Ru3AuAl4 (Pmmm), Si_Al center (next to 6 Al and 8 Ru), site fraction 1/16; r2SCAN-L; N(E) within ~0.4 eV of E_F: 0.211 states/eV per atom
Si3C (Cmcm), O_i (q = 0) center, supercell of 32 atoms; GFN1-xTB (tight binding); N(E) within ~0.4 eV of E_F: 0.096 states/eV per atom
Ba2As (I4/mmm); HSE06; computed band gap E_g: 0.0 eV
Ti5Ge2Bi (Fmmm); PBEsol; N(E) within ~0.4 eV of E_F: 1.024 states/eV per atom